the Cl⁻ + ZrCl2(OCH2CF3)⁺ (rearranged) ion-pair channel of gas-phase ZrCl3(OCH2CF3) under electron impact was studied in ωB97M-V//ωB97X-D3(BJ) (remark: not checked against measurements), where its thermochemical threshold energy at 0 K equals 8.21 eV.
the gas-phase dissociative electron attachment e⁻ + SiH3(StBu) → SiH2(StBu) + H⁻ was studied in B2GP-PLYP-D3(BJ)//ωB97X-D3(BJ) (remark: not checked against measurements), where its thermochemical threshold energy at 0 K equals 3.18 eV.
the fragmentation of an isolated HNO3 molecule into NO2⁻ and OH upon electron attachment (parent molecule: nitric acid) was studied in CCSD(T)//ωB97X-D3(BJ) (remark: not checked against measurements), where its thermochemical threshold energy at 0 K equals -0.23 eV.
The reaction AsH3(g) → AsH2* + H* (dissociative adsorption) at two bonded surface atoms (bare Ge and bare Ge) on otherwise H-covered Si(110) (1.25 nm² cell) was studied in transition-state theory on HSE06-D3(BJ)//r²SCAN+rVV10 with a ωB97M-V cluster correction (remark: r2SCAN+rVV10 missed its lab check on barriers), where its log10 of the rate of crossing the barrier in s⁻¹ (from the gas at 1 Torr, per free site, 400 °C) equals 0.9, its log10 of the rate of crossing the barrier in s⁻¹ (from the gas at 1 Torr, per free site, 600 °C) equals 1.3, its log10 of the rate of crossing the barrier in s⁻¹ (from the gas at 1 Torr, per free site, 800 °C) equals 1.6, its log10 of the rate of crossing the barrier in s⁻¹ (from the gas at 1 Torr, per free site, 1000 °C) equals 1.8, its log10 of the rate constant of crossing the barrier in s⁻¹ (from the adsorbed state, 400 °C) equals 6.2 and its log10 of the rate constant of crossing the barrier in s⁻¹ (from the adsorbed state, 600 °C) equals 7.6.
one Ag atom on free-standing graphene with a four-atom hole (one C and its three neighbours) (where it lands) was studied in r²SCAN+rVV10 (remark: this method missed its lab check), where its distance from the sheet's mid-plane equals 1.38 Å.
Me2AlCl on bare Ru(10-10) (coverage 1.09 per nm², reacted: split into AlCH3 (on Ru), CH3 (on Ru) and Cl (on Ru), 1 Al-C and 1 Al-Cl bonds opened) was studied in vdW-DF2 (remark: the same calculation in r2SCAN+rVV10 missed its lab check; counts from the monomer, though the vapour can be largely dimers; other products may be lower), where its reactive adsorption energy from the gas (negative if exothermic) equals -2.07 eV.
Within optB88-vdW//r²SCAN+rVV10, HfCl4 adsorbed on a full inhibitor layer of hexafluoroacetylacetone (enol) (bound by Hhfac + NH2* → C5HO2F6* + NH3; 1.7 per nm²), less one molecule per cell, on amorphous Si3N4 with 4.3 NH2 and 4.3 NH per 100 Å² of surface (A = 1.16 nm² per cell) (remark: not checked against measurements; one patch of a glass that a learned potential made; the slab has a lower form) is found to have a molecular adsorption energy (negative if bound) of -1.82 eV.
The 18 Ga atoms in amorphous multicomponent oxide with In, Ga and Zn cations in a mole ratio of 2:1:1 (quenched, defect-free, sample ID 6) was studied in LAK on r²SCAN geometries (remark: such values missed their lab check; a learned potential made the glass), where its mean size of the quadrupole coupling C_Q of ⁷¹Ga (over all) equals 17.1 MHz, its mean size of the quadrupole coupling C_Q of ⁷¹Ga (over the 13 bonded to 4 O) equals 17.6 MHz and its mean size of the quadrupole coupling C_Q of ⁷¹Ga (over the 5 bonded to 5 O) equals 15.8 MHz.
gaseous TaO2 (name: tantalum dioxide) was studied in binary-encounter-Bethe (BEB) theory on Hartree-Fock orbitals with an ωB97M-V threshold (remark: not checked against measurements; Hartree-Fock's electronic state may differ from DFT's), where its peak total electron-impact ionization cross section equals 7.26 Å² and its electron energy at the peak of the ionization cross section equals 83 eV.
Within HSE, an O-vacancy defect with NH added, near the a-Al2O3/a-InGaZnO4 heterointerface (0.4 Å from interface 2 on the amorphous Al2O3 side) (remark: one site in one model; the passivant doesn't stay bonded at the defect; this method missed its lab check) is found to have an isotropic N-14 hyperfine coupling of the atom with the most spin (charge state +4) of 19.9 MHz.
Within GGA-PBEsol, polar orthorhombic (Pca21) Hf0.5Zr0.5O2 with Sc on 6.25% of the cation sites and compensating vacancies on 1.56% of the O sites ((001) film at +2% biaxial strain, one quasi-random Hf15Zr15Sc2O63 cell, single domain, axis 1 the long one and 3 along the polarization as counted from fluorite) (remark: not checked against measurements) is found to have a piezoelectric constant e33 of -1.88 C/m², a piezoelectric constant e31 of -2.54 C/m², a piezoelectric constant e32 of -1.75 C/m², a piezoelectric constant e15 of -0.51 C/m² and a piezoelectric constant e24 of 0.52 C/m².
RP Ca4Sn3O10 (P21/c symmetry, relaxed to zero stress, a ≤ b along the ideal RP parent axes) was studied in DFT-LDA (remark: the same calculation in r2SCAN+rVV10 missed its lab check; the Ruddlesden-Popper cell can't hold tilts that may lower it), where its soft-mode frequency along a equals 307 cm-1, its soft-mode frequency along b equals 307 cm-1, its soft-mode frequency along c equals 158 cm-1, its soft-mode share of the ionic permittivity along a equals 0.16, its soft-mode share of the ionic permittivity along b equals 0.16 and its soft-mode share of the ionic permittivity along c equals 0.11.
Within HSE06 ΔSCF, a Zn atom (bonded to 4 O at 1.85 to 2.10 Å; 2.1 Å from the defect's centre; 1.4 Å into the amorphous HfO2 from the interface) at an O vacancy with added 2 F (charge 0; 0.8 Å into the amorphous HfO2 from the interface) in a stack of non-crystalline HfO2 layer over a non-crystalline InGaZnO4 underlayer (remark: atoms' shifts narrowly missed their lab check; one small model of the interface; includes a wider rearrangement of the stack; atoms move off their sites) is found to have a core-level Zn 2p binding-energy shift (relative to the same atom without the defect) of 0.04 eV.
Within binary-encounter-Bethe (BEB) theory on Hartree-Fock orbitals with an ωB97M-V threshold, gaseous TaOF2 (name: difluorooxotantalum) (remark: not checked against measurements; Hartree-Fock's electronic state may differ from DFT's) is found to have a total electron-impact ionization cross section at 10 eV of 0.0356 Å², a total electron-impact ionization cross section at 12 eV of 0.191 Å², a total electron-impact ionization cross section at 15 eV of 0.526 Å², a total electron-impact ionization cross section at 20 eV of 1.55 Å², a total electron-impact ionization cross section at 30 eV of 3.66 Å² and a total electron-impact ionization cross section at 50 eV of 5.73 Å².
Within RPBE on r²SCAN geometries, interstitially incorporated Pd in amorphous Ru50Ta50 (initially placed in the largest voids and relaxed, averaged over sites) (remark: not checked against measurements; a learned potential made the glass; other atoms move most in some hops) is found to have a solution energy at the easiest hop's saddle (against bulk Pd) of 1.08 eV.
An O atom (neighbours Ga at 1.86 Å (which has 4 O), Zn at 1.95 Å (4 O), In at 2.19 Å (5 O); H at 1.76 Å; 1.76 Å from the defect) with the most spin in its sphere at an O vacancy holding two H (charge +1; as two H on metals; the missing O was bonded to 2 In, 1 Ga and 1 Zn; nearest metals Ga at 1.7 Å, Zn at 2.0 Å, In at 2.6 Å, In at 2.9 Å and Ga at 3.1 Å) in low-density non-crystalline InGaZnO4 (mass density 5.53 g/cm³) was studied in LAK on r²SCAN geometries (remark: a learned potential made the glass; the structure isn't a minimum in HSE06; this form is never the stable one in HSE06), where its isotropic ¹⁷O hyperfine coupling equals -128 MHz, its principal ¹⁷O hyperfine value (smallest in size) equals -79.0 MHz, its principal ¹⁷O hyperfine value (middle in size) equals -81.0 MHz and its principal ¹⁷O hyperfine value (largest in size) equals -225 MHz.